At the HSE06 level, S on O's site next to a vacancy of O in β-Ga2O3 (space group C2/m) (in the lowest form on its migration path) (remark: not checked against measurements) shows a P_min (q = +2, EF at VBM), lowest principal value of the elastic dipole tensor Pij (P > 0 for expansion) of 11.4 eV, a middle of the three eigenvalues of the elastic dipole P, charge state q = +2, Fermi level pinned at the VBM, P > 0 for expansion of 18.9 eV and a most positive principal value of the elastic dipole tensor for charge state +2, Fermi level pinned at the VBM (positive for an expansive defect) of 25.6 eV.